W (space group Pm-3n), Mg_W defect (12-fold site), 1/32 substitution / MS0 / density of states within about 0.4 eV of the Fermi level 0.469 states/eV per atom